First-principles data

Ag2Co2La5 (Cmce) by DFT-r2SCAN → mean Bader charge (La) 1.04 e, mean Bader charge (Co) -1.42 e, mean Bader charge (Ag) -1.18 e
Cl6Na2TlV (P1) by r2SCAN+U+rVV10 → energy of formation -1.64 eV per atom
CoGa3Ti12 (Pmm2) by DFT-r2SCAN → mean Bader charge (Ti) 0.59 e, mean Bader charge (Co) -2.00 e, mean Bader charge (Ga) -1.70 e
BiInPt2Ti2 (I-42d) by DFT-r2SCAN → electrons per atom (filled shells, Ti 3d) 2.8, band centre from the valence band top (filled shells, Ti 3d) -1.64 eV, electrons per atom (filled shells, Pt 5d) 8.9, band centre from the valence band top (filled shells, Pt 5d) -3.86 eV, electrons per atom (filled shells, In 5s) 1.3, band centre from the valence band top (filled shells, In 5s) -5.89 eV
Al2CaO6Si (C2) by r2SCAN shifted to the HSE06 gap → refractive index at long wavelengths 1.69, electronic permittivity 2.85, refractive index at 589 nm 1.70, birefringence at long wavelengths 0.026, birefringence at 589 nm 0.027, Abbe number 73 [observed: Al2CaO6Si (clinopyroxene, C2/c): refractive index = 1.735 (at 589 nm, greatest principal value)]
Bi2GaY5 (Pbam) by r2SCAN+rVV10 → net spin moment (with spin-orbit coupling) 2.79 μB per formula unit
Cr2Li4O16Sn3V3 (P1) by r2SCAN+U → sizes of spin moments (with spin-orbit coupling, Cr) 2.51 μB, net spin moment (with spin-orbit coupling) 1.00 μB per formula unit
C2GaPTi4 (P-6m2) by DFT-r2SCAN → plasma frequency 3.96 eV, rms Fermi velocity 3.91 ×10⁵ m/s, resistivity times mean free path 12.8 ×10⁻¹⁶ Ω m², lowest plasma frequency 2.66 eV, highest plasma frequency 4.48 eV, resistivity times mean free path along best axis 10.3 ×10⁻¹⁶ Ω m²